First-principles data

## orthorhombic manganese silicon nitride in Pna21, #33, +3.6% biaxial strain in the (001) plane
DFT (r2SCAN) results
maximum spin magnetic moment on a single atom: 3.851 Bohr magnetons

## ZrMoRu2N2 in P4mm
MACE-MPA-0 (machine-learned potential) results
lowest zone-center optical phonon frequency (negative if imaginary): -81.84 cm-1

## rhombohedral Ga7P2As5 in R3m, #160
PET-OMat-S (machine-learned potential) results
heat of formation: -0.35 eV/atom

## wurtzite cadmium sulfide in P63mc, #186
PBE0 results
theoretical direct band gap: 2.830 eV
measured: band gap 2.42 eV (bulk)

## rhombohedral In3AlO6 in R3, #146
DFT (PBE) results
electron effective mass: 0.20 m₀

## boron nitride, 2D sheet, +2.4% uniaxial strain along a shortest lattice vector
PET-MAD-S 1.6 (machine-learned potential) results
remark: without LO-TO splitting
highest-frequency Γ mode without LO–TO splitting: 1208 cm-1

## LaLu2AlO6 in Pmn21
DFT (PBEsol) results
heat of formation: -3.27 eV/atom

## orthorhombic TiWAl4 in Amm2, #38, -1% uniaxial strain along [001]
DFT (PBEsol) results
a-axis lattice constant: 4.044 Å
b lattice parameter: 3.827 Å
lattice constant c: 11.74 Å
calculated density: 6.209 g/cm^3
average nearest-neighbor distance ⟨dNN⟩: 2.665 Å
smallest first-neighbour distance of titanium: 2.693 Å